Simulation summary

compound & symmetry & case & functional & E$_{vac}$ − E$_{CBM}$ [eV] \\
\hline
K$_2$TeBr$_4$I$_2$ & C2/m, No. 12 & (001) slab, 12.9-Å-thick slab & HISS & 3.71 \\
Al$_5$P$_2$As$_2$Sb & R3m, No. 160 & (11$\bar{2}$0) slab, 4.0-Å-thick slab & LDA & 3.83 \\
ZrSnSe$_4$ (zirconium tin selenide) & Cmc2$_1$, No. 36 & sheet, 3-layer & LDA & 4.58 \\
BaMg2Bi2 & I4/mmm & (101) surface, 8.8 Å film & PBEsol & 3.62 \\